DFT results

## indium gallium zinc oxide (InGaZnO4), O primary knock-on atom (PKA), layered, Ga/Zn ordering, b < a < c, PKA with 1 Ga and 3 In nearest neighbours, 182 atoms at 0 K, fired in the [1 -0.25 -0.31] direction, 65° from the closest bond, track passing 0.7 Å from the O atom 4.5 Å ahead, one simulation of a 13.1 eV kick
r2SCAN molecular dynamics results
final displacement of the primary knock-on atom: 3.8 angstrom

## alpha-quartz silicon(IV) oxide, F–vacancy complex (F_O–Vac_O), total magnetization (μB): 1 for q = +2, 0 for q = +1, metastable minimum for q = +1
HISS results
remark: one charge is never the lowest (negative U); the pair isn't bound at some charges; such values missed their lab check
classical (Franck-Condon) emission energy for radiative electron capture at charge +2: 3.77 eV
vertical photoionization energy for electron emission from charge state +1: 7.51 eV
vertical transition energy for radiative hole capture, initial charge state +1: 1.46 eV
vertical absorption energy for exciting a valence band electron to the defect at charge +2: 5.20 eV

## gaseous La(NMe2)2(OH), name: bis(dimethylamido)(hydroxo)lanthanum
ωB97M-V//ωB97X-D3(BJ) results
remark: not checked against measurements
vertical ionisation energy (VIE): 7.30 eV
adiabatic ionization energy: 6.56 eV
electron affinity at the fixed neutral geometry: 0.06 eV
adiabatic electron affinity (EA_a): 0.25 eV
anion VDE: 0.38 eV

## unfunctionalized AlN(10-10), ordered monolayer of the sulfonic acid C12H26O3S (R-SO3H → RSO3* + H*, R = dodecyl, H* on a surface anion), 2.59 molecules/nm², 2 per cell
r2SCAN+rVV10 on rev-vdW-DF2 geometries results
remark: this kind of calculation missed its lab check; such changes were mostly too negative
work function shift ΔΦ on coating (vacuum-level step, excluding band bending): -0.28 eV

## SiClI* → SiCl* + I* on Co/Si-terminated CoSi2(110)
rev-vdW-DF2 results
remark: this method missed its lab check
Ea from the adsorbed reactant: 0.20 eV

## a 5-atom Bi cluster on bare GaAs(110), lowest flat-lying form
r2SCAN+rVV10 results
remark: the flat form isn't level
minimum intra-cluster Bi-Bi bond length: 2.98 angstrom
shortest bond length to surface Ga: 2.71 angstrom
net atomic charge summed over the cluster, Bader method: 0.44 e
net Hirshfeld spin moment of the cluster: 0.6 μB
adhesion energy relative to the free cluster frozen in its supported geometry (positive = bound): 5.98 eV

## ruthenium monoaluminide (RuAl) (Pm-3m), Cr diffusion by exchange with a vacancy, replacing aluminum, with an aluminum-site vacancy as its partner
r2SCAN meta-GGA results
remark: in the lowest pair an atom of Ru has filled the Al vacancy and left its own site empty
Bader charge of Cr in the lowest-energy configuration: 0.87 e
m_Cr, lowest-energy state: 2.21 μB
relaxation volume in the lowest-energy state: -1.6 Å3
shortest Cr–Ru interatomic distance in the most stable configuration: 2.55 angstrom
shortest Cr–Al interatomic distance in the most stable configuration: 2.94 angstrom

## dititanium nitride (Ti2N) (P42/mnm), (100)-oriented surface, anti-rutile-type structure, 19.7 Å slab, with a stepped cut in a cell of 3.02 × 9.87 Å, on one of the slab's two faces, for the N atom 0.65 Å below the outermost atom
r2SCAN meta-GGA results
remark: r2SCAN probably overstates the clean faces' magnetism
partial charge from Bader analysis: -1.88 e
nearest N–Ti separation: 2.003 angstrom
site-resolved magnetic moment: 0.05 μB

## N out-diffusion at Sc-terminated ScSi(010), axes c < a < b, 1.7 N atoms/nm², from its most stable site 2.15 to 4.3 Å deep to that up to 2.15 Å deep
rev-vdW-DF2 results
remark: not checked against measurements; run without spin, though it may be magnetic
overall activation energy (no ZPE): 1.10 eV
ΔE_ZPE (transition state minus initial state): -0.02 eV
rate prefactor ν at 300 °C: 6e+12 s⁻¹

## reaction CpNi(NO)(g) + N2H4(g) → Ni(NH2NH)(NO)(g) + C5H6(g)
ωB97X-D3(BJ) results
remark: spin-contaminated
Ni–C interatomic distance for the bond that reacts in the first reactant: 2.14 angstrom
MBO of the reacting Ni–C bond in reactant 1: 1.74
Ni Hirshfeld charge (first reactant): 0.17 e

## HfO2:(La,P) in the polar Pca2₁ phase, on 3.12% and 3.12% of cation sites respectively, zero external stress, single Hf30LaPO64 SQS cell, concerted ferroelectric switching via tetragonal geometry
r2SCAN+rVV10 results
remark: the tetragonal structure is distorted
average displacement of the anions with respect to the cations: 0.510 angstrom
anion effective charge Z_eff averaged over its displacement: -1.91 e

## Al8As7Sb (F-43m), interstitial C atom, ordered phase of the alloy
HSE06 hybrid DFT results
remark: a lower state may be missing; this method missed its lab check
highest stable charge q: 1 e

## transfer of one chlorine atom from SiHCl3* to the surface, leaving SiHCl2*, on NiSi(111) (Ni/Si-terminated, 2.6 preadsorbed PF3/nm²), A = 1.16 nm²
RPBE//rev-vdW-DF2 results
remark: the layer rearranges into a higher form than its reference, and a lower one may exist; the saddle is mainly another motion than the bond's breaking; the reactant is unbound in this method, so this means little
Ea from the adsorbed reactant: 1.34 eV

## NiSe7Ta2 (C2/m), at the r2SCAN equilibrium geometry, lattice constants ordered b < a < c
r2SCAN+SOC + Boltzmann transport with a constant mean free path results
remark: not checked against measurements; without dispersion, so weakly bound layers or chains may lie too far apart; its Fermi surface is small, so slight doping could change this greatly
transverse orbital magnetoresistance Δρ/ρ at Bλ = 100 T nm (averaged over three axes): 3.3 %
transverse orbital magnetoresistance Δρ/ρ at Bλ = 1000 T nm (averaged over three axes): 100 %
ordinary (orbital) longitudinal magnetoresistance averaged over three axes at a field–mean-free-path product of 100 T nm: 1.2 %
ordinary (orbital) longitudinal magnetoresistance averaged over three axes at a field–mean-free-path product of 1000 T nm: 17 %

## substitutional N on an O site near the amorphous SiO2/amorphous InGaZnO4 interface, 0.3 Å from interface 1 in a-SiO2, coordinated by 1 In, 1 Si and 1 Zn
HSE06 hybrid DFT results
remark: one site in one model; a metastable level; includes a wider rearrangement of the stack; not converged with the cell's size; this method missed its lab check; includes rebonding
Franck–Condon (vertical) transition level from charge 0 to -1, above Ev of a-InGaZnO4: 3.56 eV
relaxation energy after the vertical transition from charge 0 to -1: 1.47 eV
mass-weighted atomic displacement on charge capture or emission, ΔQ (0/-1): 21.4 amu^½ Å

## polar orthorhombic (Pca21) HfO2 with In on 6.25% of the cation sites and compensating vacancies on 1.56% of the O sites, (111) film at -2% biaxial strain, one quasi-random Hf30In2O63 cell, uniform polarization reversal with the polar and spacer layers swapping roles
r2SCAN+rVV10 results
remark: this method missed its lab check; real films switch at far lower fields
Ec,int from the path's maximum slope, forward direction: 11.6 MV/cm
intrinsic coercive field for backward switching, from the steepest slope of the energy path: 9.7 MV/cm